Relaxed structures from a DFT study of CH3 adsorbed on Ru(10-15) precovered with 1.8 acac per nm²

They can include metastable forms and reference structures, such as a clean host or a free molecule. Learned potentials proposed many of the starting structures, and made any amorphous part.

A slab (C16H24O6Ru100), relaxed in rev-vdW-DF2 with the first 50 atoms held:
146
Lattice="14.2115 0 0 -6.4626 11.9131 0 0 0 25" pbc="T T F"
Ru 7.378 0.919 6
Ru 6.086 3.301 6
Ru 4.793 5.684 6
Ru 3.501 8.067 6
Ru 2.208 10.449 6
Ru 0.273 0.148 6.134
Ru -1.02 2.53 6.134
Ru -2.312 4.913 6.134
Ru -3.605 7.296 6.134
Ru -4.897 9.678 6.134
Ru 4.793 1.058 6.803
Ru 3.501 3.441 6.803
Ru 2.208 5.824 6.803
Ru 0.916 8.206 6.803
Ru -0.377 10.589 6.803
Ru 11.899 0.287 6.937
Ru 10.607 2.67 6.937
Ru 9.314 5.053 6.937
Ru 8.022 7.435 6.937
Ru 6.729 9.818 6.937
Ru 2.208 1.198 7.607
Ru 0.916 3.581 7.607
Ru -0.377 5.963 7.607
Ru -1.669 8.346 7.607
Ru -2.962 10.729 7.607
Ru 9.314 0.427 7.741
Ru 8.022 2.81 7.741
Ru 6.729 5.192 7.741
Ru 5.437 7.575 7.741
Ru 4.144 9.957 7.741
Ru -0.377 1.338 8.411
Ru -1.669 3.72 8.411
Ru -2.962 6.103 8.411
Ru -4.254 8.485 8.411
Ru -5.547 10.868 8.411
Ru 6.729 0.567 8.544
Ru 5.437 2.949 8.544
Ru 4.144 5.332 8.544
Ru 2.852 7.714 8.544
Ru 1.559 10.097 8.544
Ru 11.25 1.477 9.214
Ru 9.957 3.86 9.214
Ru 8.665 6.242 9.214
Ru 7.372 8.625 9.214
Ru 6.08 11.008 9.214
Ru 4.144 0.706 9.348
Ru 2.852 3.089 9.348
Ru 1.559 5.471 9.348
Ru 0.267 7.854 9.348
Ru -1.026 10.237 9.348
Ru 8.671 1.623 10.02
Ru 7.373 4.006 10.013
Ru 6.099 6.39 10.025
Ru 4.79 8.769 10.024
Ru 3.502 11.155 10.016
Ru 1.567 0.847 10.111
Ru 0.283 3.236 10.125
Ru -1.008 5.614 10.128
Ru -2.304 7.997 10.124
Ru -3.598 10.38 10.122
Ru 6.078 1.755 10.783
Ru 4.781 4.146 10.781
Ru 3.493 6.522 10.77
Ru 2.212 8.905 10.784
Ru 0.901 11.293 10.78
Ru 11.896 3.366 10.943
Ru 10.591 5.747 10.947
Ru 8.009 10.521 10.948
Ru 13.179 0.973 10.954
Ru 9.294 8.127 10.964
Ru 3.472 1.868 11.615
Ru 2.189 4.281 11.645
Ru -0.396 9.048 11.624
Ru 10.579 1.119 11.72
Ru 9.273 3.491 11.726
Ru 7.998 5.889 11.744
Ru 0.916 6.659 11.656
Ru 6.697 8.271 11.72
Ru 5.409 10.65 11.713
Ru -1.678 11.445 11.662
Ru 0.888 2.021 12.315
Ru -0.381 4.364 12.323
Ru -3.017 9.21 12.32
Ru -4.285 11.56 12.325
Ru -1.722 6.811 12.359
Ru 7.934 1.222 12.489
Ru 6.654 3.617 12.473
Ru 5.405 6.023 12.459
Ru 4.063 8.366 12.489
Ru 2.827 10.785 12.457
Ru 12.598 2.191 13.119
Ru 11.314 4.544 13.143
Ru 8.701 9.38 13.111
Ru 7.436 11.746 13.143
Ru 10.046 6.972 13.152
Ru 5.508 1.443 13.335
Ru 4.15 3.812 13.279
Ru 2.874 6.203 13.322
Ru 1.586 8.592 13.252
Ru 0.311 10.948 13.286
O -2.356 6.97 14.429
O 12.746 0.794 14.779
H 0.01 5.83 14.829
O 7.635 10.235 14.762
C -2.151 5.686 14.878
O 9.106 6.322 14.881
H 6.279 7.848 14.94
H 2.698 0.012 15.015
H 7.864 3.964 15.03
C 0.846 9.82 15.049
H 10.141 1.234 15.074
C 3.099 3.281 15.199
H 2.011 3.396 15.176
O 3.057 5.666 15.206
H 1.543 8.937 15.249
O 4.798 1.551 15.26
C 3.842 4.542 15.267
C 10.964 4.862 15.331
C 9.582 5.192 15.301
C 3.558 1.949 15.362
C 11.906 0.145 15.539
C -0.791 5.484 15.501
H -0.136 9.539 15.466
C 6.641 9.846 15.511
H 1.31 10.633 15.632
C 2.573 0.871 15.702
H 1.53 1.213 15.668
H -0.618 4.426 15.745
C 8.568 4.231 15.842
H 5.699 5.505 15.774
H 11.238 3.968 15.894
C 6.597 8.397 15.852
C 5.62 10.721 15.917
C 10.697 0.908 15.974
C 5.06 4.691 16.142
H 7.601 8.018 16.098
H 9.018 3.314 16.238
H 5.639 3.759 16.168
H -0.73 6.078 16.431
H 11.006 1.817 16.515
H 10.037 0.312 16.616
H 7.98 4.73 16.628
H 4.849 10.294 16.557
H 2.802 0.501 16.716
H 5.886 8.178 16.658
H 4.733 4.939 17.169

A slab (C16H24O6Ru100), relaxed in rev-vdW-DF2 with the first 50 atoms held:
146
Lattice="14.2115 0 0 -6.4626 11.9131 0 0 0 25" pbc="T T F"
Ru 7.378 0.919 6
Ru 6.086 3.301 6
Ru 4.793 5.684 6
Ru 3.501 8.067 6
Ru 2.208 10.449 6
Ru 0.273 0.148 6.134
Ru -1.02 2.53 6.134
Ru -2.312 4.913 6.134
Ru -3.605 7.296 6.134
Ru -4.897 9.678 6.134
Ru 4.793 1.058 6.803
Ru 3.501 3.441 6.803
Ru 2.208 5.824 6.803
Ru 0.916 8.206 6.803
Ru -0.377 10.589 6.803
Ru 11.899 0.287 6.937
Ru 10.607 2.67 6.937
Ru 9.314 5.053 6.937
Ru 8.022 7.435 6.937
Ru 6.729 9.818 6.937
Ru 2.208 1.198 7.607
Ru 0.916 3.581 7.607
Ru -0.377 5.963 7.607
Ru -1.669 8.346 7.607
Ru -2.962 10.729 7.607
Ru 9.314 0.427 7.741
Ru 8.022 2.81 7.741
Ru 6.729 5.192 7.741
Ru 5.437 7.575 7.741
Ru 4.144 9.957 7.741
Ru -0.377 1.338 8.411
Ru -1.669 3.72 8.411
Ru -2.962 6.103 8.411
Ru -4.254 8.485 8.411
Ru -5.547 10.868 8.411
Ru 6.729 0.567 8.544
Ru 5.437 2.949 8.544
Ru 4.144 5.332 8.544
Ru 2.852 7.714 8.544
Ru 1.559 10.097 8.544
Ru 11.25 1.477 9.214
Ru 9.957 3.86 9.214
Ru 8.665 6.242 9.214
Ru 7.372 8.625 9.214
Ru 6.08 11.008 9.214
Ru 4.144 0.706 9.348
Ru 2.852 3.089 9.348
Ru 1.559 5.471 9.348
Ru 0.267 7.854 9.348
Ru -1.026 10.237 9.348
Ru 8.672 1.623 10.02
Ru 7.376 4.007 10.01
Ru 6.097 6.392 10.028
Ru 4.79 8.764 10.02
Ru 3.497 11.158 10.011
Ru 1.564 0.846 10.124
Ru 0.283 3.235 10.13
Ru -1.006 5.616 10.126
Ru -2.303 7.998 10.123
Ru -3.602 10.376 10.125
Ru 6.083 1.756 10.782
Ru 4.79 4.152 10.777
Ru 3.494 6.524 10.768
Ru 2.214 8.905 10.781
Ru 0.9 11.292 10.782
Ru 13.172 0.989 10.926
Ru 11.898 3.361 10.947
Ru 10.591 5.752 10.944
Ru 8.016 10.502 10.923
Ru 9.294 8.126 10.977
Ru 3.471 1.872 11.607
Ru -0.4 9.054 11.623
Ru 10.588 1.131 11.717
Ru 9.28 3.491 11.725
Ru 2.193 4.271 11.655
Ru 7.995 5.886 11.75
Ru 0.914 6.657 11.653
Ru 6.715 8.278 11.719
Ru 5.396 10.642 11.707
Ru -1.69 11.44 11.653
Ru 0.88 2.022 12.318
Ru -0.374 4.387 12.32
Ru -2.992 9.201 12.318
Ru -4.291 11.551 12.324
Ru -1.719 6.812 12.354
Ru 7.955 1.218 12.482
Ru 6.676 3.631 12.462
Ru 5.404 6.025 12.456
Ru 4.063 8.373 12.485
Ru 2.829 10.78 12.455
Ru 11.315 4.549 13.126
Ru 7.331 11.69 13.104
Ru 12.627 2.186 13.159
Ru 10.051 6.946 13.158
Ru 8.704 9.405 13.159
Ru 5.478 1.43 13.313
Ru 4.147 3.809 13.281
Ru 2.864 6.198 13.309
Ru 1.589 8.592 13.251
Ru 0.301 10.974 13.288
O -2.349 6.971 14.434
H 5.452 9.372 14.722
H 0.048 5.907 14.796
O 9.122 6.181 14.833
H 4.488 11.113 14.824
H 7.937 3.816 14.944
C -2.106 5.698 14.888
H 2.27 1.056 14.992
C 0.807 9.787 15.026
C 12.614 0.606 15.121
H 10.496 0.896 15.084
C 7.421 10.252 15.148
H 3.724 0.038 15.215
O 12.757 1.933 15.178
C 9.654 5.061 15.224
O 3.111 5.799 15.226
O 8.632 9.698 15.159
O 5.401 1.985 15.323
C 4.093 2.172 15.314
C 3.428 3.442 15.332
C 3.997 4.766 15.306
C 11.052 4.822 15.32
H 1.552 8.953 15.253
C 7.343 11.7 15.251
C 11.208 0.112 15.377
H 2.333 3.396 15.351
H 5.83 5.912 15.434
H 6.678 8.277 15.398
C 6.282 9.3 15.442
H -0.169 9.455 15.418
C 3.22 0.959 15.539
C -0.728 5.508 15.469
H 0.504 0.3 15.57
H 1.208 10.63 15.616
C 8.701 4.015 15.717
H -0.527 4.447 15.672
H 11.367 3.91 15.833
H 9.209 3.075 15.967
H 5.946 4.224 16.028
C 5.303 5.108 15.97
H -0.663 6.069 16.419
H 5.881 9.49 16.452
H 4.629 11.823 16.458
H 2.998 0.871 16.617
H 8.177 4.399 16.607
H 5.084 5.465 16.993

A slab (C16H24O6Ru100), relaxed in rev-vdW-DF2 with the first 50 atoms held:
146
Lattice="14.2115 0 0 -6.4626 11.9131 0 0 0 25" pbc="T T F"
Ru 7.378 0.919 6
Ru 6.086 3.301 6
Ru 4.793 5.684 6
Ru 3.501 8.067 6
Ru 2.208 10.449 6
Ru 0.273 0.148 6.134
Ru -1.02 2.53 6.134
Ru -2.312 4.913 6.134
Ru -3.605 7.296 6.134
Ru -4.897 9.678 6.134
Ru 4.793 1.058 6.803
Ru 3.501 3.441 6.803
Ru 2.208 5.824 6.803
Ru 0.916 8.206 6.803
Ru -0.377 10.589 6.803
Ru 11.899 0.287 6.937
Ru 10.607 2.67 6.937
Ru 9.314 5.053 6.937
Ru 8.022 7.435 6.937
Ru 6.729 9.818 6.937
Ru 2.208 1.198 7.607
Ru 0.916 3.581 7.607
Ru -0.377 5.963 7.607
Ru -1.669 8.346 7.607
Ru -2.962 10.729 7.607
Ru 9.314 0.427 7.741
Ru 8.022 2.81 7.741
Ru 6.729 5.192 7.741
Ru 5.437 7.575 7.741
Ru 4.144 9.957 7.741
Ru -0.377 1.338 8.411
Ru -1.669 3.72 8.411
Ru -2.962 6.103 8.411
Ru -4.254 8.485 8.411
Ru -5.547 10.868 8.411
Ru 6.729 0.567 8.544
Ru 5.437 2.949 8.544
Ru 4.144 5.332 8.544
Ru 2.852 7.714 8.544
Ru 1.559 10.097 8.544
Ru 11.25 1.477 9.214
Ru 9.957 3.86 9.214
Ru 8.665 6.242 9.214
Ru 7.372 8.625 9.214
Ru 6.08 11.008 9.214
Ru 4.144 0.706 9.348
Ru 2.852 3.089 9.348
Ru 1.559 5.471 9.348
Ru 0.267 7.854 9.348
Ru -1.026 10.237 9.348
Ru 8.676 1.616 10.005
Ru 7.377 4.003 10.015
Ru 6.083 6.382 10.016
Ru 4.795 8.771 10.017
Ru 3.506 11.156 10.018
Ru 1.568 0.848 10.119
Ru 0.276 3.235 10.125
Ru -1.017 5.618 10.127
Ru -2.31 7.999 10.119
Ru -3.601 10.379 10.109
Ru 6.09 1.746 10.784
Ru 4.777 4.132 10.797
Ru 3.489 6.53 10.787
Ru 2.21 8.908 10.788
Ru 0.912 11.286 10.784
Ru 11.892 3.361 10.942
Ru 10.596 5.754 10.939
Ru 8.018 10.508 10.949
Ru 13.182 0.977 10.959
Ru 9.296 8.138 10.951
Ru 3.489 1.884 11.619
Ru 2.192 4.288 11.617
Ru 0.904 6.652 11.646
Ru -0.4 9.041 11.63
Ru 10.595 1.116 11.738
Ru 9.274 3.483 11.723
Ru 7.99 5.871 11.725
Ru 6.698 8.261 11.713
Ru 5.421 10.641 11.713
Ru -1.691 11.42 11.657
Ru 0.913 1.98 12.318
Ru -1.723 6.836 12.32
Ru -2.985 9.173 12.324
Ru -4.277 11.549 12.327
Ru -0.407 4.377 12.365
Ru 7.977 1.223 12.477
Ru 6.698 3.646 12.455
Ru 5.414 6.005 12.457
Ru 4.086 8.386 12.478
Ru 2.838 10.783 12.458
Ru 11.256 4.617 13.138
Ru 9.993 6.979 13.115
Ru 8.727 9.357 13.146
Ru 7.443 11.715 13.11
Ru 12.617 2.23 13.15
Ru 5.515 1.373 13.266
Ru 4.136 3.795 13.322
Ru 2.872 6.245 13.265
Ru 1.602 8.559 13.258
Ru 0.3 11 13.292
O -0.649 3.747 14.442
O 7.524 10.314 14.744
O 8.863 7.828 14.759
O 11.558 1.753 14.874
O 4.805 2.538 14.899
C -1.644 4.599 14.876
O 3.422 5.011 14.913
H -0.349 6.327 14.886
H 4.774 10.486 14.926
H 8.877 1.998 15.03
H 7.826 5.399 15.003
C 0.866 9.828 15.017
H 1.566 8.938 15.212
C 10.851 2.742 15.312
C 11.282 4.095 15.32
C -1.101 5.847 15.533
C 7.847 7.469 15.493
H -0.104 9.553 15.464
C 6.652 9.687 15.479
H 1.355 10.634 15.592
H -1.902 6.569 15.744
C 5.418 10.445 15.831
C 9.508 2.366 15.866
H 10.664 4.798 15.883
C 7.815 6.033 15.911
C 6.819 8.346 15.866
H 5.655 11.49 16.08
C 4.798 2.708 16.189
C 3.583 4.913 16.199
H 8.997 3.207 16.353
H -0.611 5.567 16.485
H 6.928 5.792 16.511
H 8.723 5.793 16.489
H 6.032 7.926 16.492
H 6.491 1.492 16.626
H 9.625 1.531 16.573
H 3.451 6.997 16.616
H 4.854 9.967 16.643
H 4.939 0.658 16.756
C 4.233 3.832 16.811
H 1.933 6.116 16.818
C 5.449 1.612 16.969
C 3.02 6.052 16.989
H 4.291 3.858 17.898
H 5.433 1.804 18.048
H 3.215 5.95 18.063

A slab (C16H24O6Ru100), relaxed in rev-vdW-DF2 with the first 50 atoms held:
146
Lattice="14.2115 0 0 -6.4626 11.9131 0 0 0 25" pbc="T T F"
Ru 7.378 0.919 6
Ru 6.086 3.301 6
Ru 4.793 5.684 6
Ru 3.501 8.067 6
Ru 2.208 10.449 6
Ru 0.273 0.148 6.134
Ru -1.02 2.53 6.134
Ru -2.312 4.913 6.134
Ru -3.605 7.296 6.134
Ru -4.897 9.678 6.134
Ru 4.793 1.058 6.803
Ru 3.501 3.441 6.803
Ru 2.208 5.824 6.803
Ru 0.916 8.206 6.803
Ru -0.377 10.589 6.803
Ru 11.899 0.287 6.937
Ru 10.607 2.67 6.937
Ru 9.314 5.053 6.937
Ru 8.022 7.435 6.937
Ru 6.729 9.818 6.937
Ru 2.208 1.198 7.607
Ru 0.916 3.581 7.607
Ru -0.377 5.963 7.607
Ru -1.669 8.346 7.607
Ru -2.962 10.729 7.607
Ru 9.314 0.427 7.741
Ru 8.022 2.81 7.741
Ru 6.729 5.192 7.741
Ru 5.437 7.575 7.741
Ru 4.144 9.957 7.741
Ru -0.377 1.338 8.411
Ru -1.669 3.72 8.411
Ru -2.962 6.103 8.411
Ru -4.254 8.485 8.411
Ru -5.547 10.868 8.411
Ru 6.729 0.567 8.544
Ru 5.437 2.949 8.544
Ru 4.144 5.332 8.544
Ru 2.852 7.714 8.544
Ru 1.559 10.097 8.544
Ru 11.25 1.477 9.214
Ru 9.957 3.86 9.214
Ru 8.665 6.242 9.214
Ru 7.372 8.625 9.214
Ru 6.08 11.008 9.214
Ru 4.144 0.706 9.348
Ru 2.852 3.089 9.348
Ru 1.559 5.471 9.348
Ru 0.267 7.854 9.348
Ru -1.026 10.237 9.348
Ru 8.667 1.615 10.019
Ru 7.383 4.002 10.022
Ru 6.089 6.391 10.021
Ru 4.789 8.768 10.026
Ru 3.504 11.156 10.016
Ru 1.56 0.858 10.122
Ru 0.274 3.225 10.131
Ru -1.016 5.613 10.128
Ru -2.313 8.002 10.118
Ru -3.596 10.378 10.12
Ru 6.079 1.753 10.76
Ru 4.789 4.146 10.77
Ru 3.498 6.521 10.772
Ru 2.207 8.904 10.783
Ru 0.901 11.295 10.776
Ru 10.593 5.752 10.944
Ru 9.3 8.133 10.947
Ru 8.011 10.534 10.941
Ru 13.157 0.98 10.988
Ru 11.895 3.359 10.964
Ru 3.48 1.88 11.639
Ru 2.186 4.275 11.646
Ru -0.402 9.043 11.631
Ru 10.577 1.131 11.712
Ru 9.286 3.498 11.72
Ru 7.986 5.884 11.717
Ru 0.912 6.652 11.653
Ru 6.705 8.265 11.727
Ru 5.408 10.633 11.706
Ru -1.671 11.432 11.655
Ru 0.867 2.004 12.341
Ru -0.359 4.396 12.329
Ru -1.695 6.834 12.316
Ru -3.022 9.153 12.34
Ru -4.26 11.576 12.311
Ru 7.92 1.218 12.49
Ru 6.69 3.608 12.457
Ru 5.415 6.041 12.453
Ru 4.059 8.375 12.483
Ru 2.819 10.779 12.452
Ru 9.995 6.956 13.125
Ru 8.725 9.391 13.093
Ru 12.536 2.27 13.225
Ru 11.321 4.666 13.151
Ru 7.458 11.665 13.171
Ru 5.464 1.4 13.313
Ru 4.187 3.815 13.289
Ru 2.844 6.172 13.305
Ru 1.58 8.572 13.254
Ru 0.322 10.948 13.287
O 12.294 0.274 14.385
H 8.379 3.988 14.782
O 7.988 10.399 14.834
H 0.456 4.017 14.941
C 10.154 5.164 15.045
O 9.549 6.379 14.979
C 0.871 9.83 15.05
H 9.864 0.417 15.156
O 4.996 1.691 15.205
H 2.279 1.829 15.167
C 4.207 2.799 15.232
O 12.295 2.886 15.193
H 1.545 8.926 15.243
C -1.665 4.178 15.28
C -2.636 5.212 15.295
O 3.144 5.777 15.314
H 9.775 3.069 15.413
C 4.901 4.069 15.363
C 4.402 5.407 15.396
H 6.403 6.286 15.357
H 5.053 7.469 15.416
H 5.985 3.988 15.485
C 9.254 4.032 15.452
H -0.052 5.635 15.509
H -2.238 6.218 15.454
H -0.111 9.579 15.485
C 5.402 11.682 15.493
C -0.241 4.558 15.599
H 1.364 10.628 15.628
C 2.823 2.57 15.774
H 2.263 3.509 15.816
C 5.399 6.486 15.761
C 7.263 10.037 15.858
C 10.572 0.325 16
H 8.03 8.044 16.042
C 6.055 10.648 16.192
H 10.747 1.341 16.385
H 8.899 4.214 16.483
H -0.027 4.239 16.635
C 7.843 8.927 16.676
H 2.918 2.168 16.799
H 3.678 11.615 16.793
H 5.477 6.508 16.864
H 8.827 9.24 17.064
H 5.556 10.282 17.088
H 7.194 8.651 17.515
